{"compound": "RbIn5S8", "space_group": "C2/m", "system": "Mg substitutional on In (Mg_In), Wyckoff position 2d (0, 0.5, 0.5)", "method": "DFT-HSE06", "transition level above valence band (+1/-1) [eV]": 0.54, "transition level below conduction band (+1/-1) [eV]": 1.79}
{"compound": "TaMnGe", "space_group": "P-62m", "system": "(10-10) facet, outermost layer TaMnGe, subsurface Mn", "method": "DFT-r2SCAN", "work function [eV]": 4.4}